r2SCAN molecular dynamics predicts that the recoil ejection of SiF from the surface of HF-modified Si(100) (1.7 HF nm⁻² added to the bare p(2×2) buckled-dimer surface) (8.453 eV center-of-mass recoil of SiF along the outward normal, with its Si atom 1.50 Å below the highest atom and 3 Si-Si bonds to the substrate, cell area 1.18 nm², T = 0 K, one trajectory) has a greatest force pulling the SiF back of 4.42 eV/Å, a rise of the SiF at the greatest force of 1.11 Å, an angle of its flight from the normal (as the SiF comes clear) of 43 degrees, a kinetic energy of its lateral motion (as the SiF comes clear) of 0.50 eV, a kinetic energy of its rotation and vibration (as the SiF comes clear) of 0.06 eV and a kinetic energy of the slab (as the SiF comes clear) of 0.57 eV.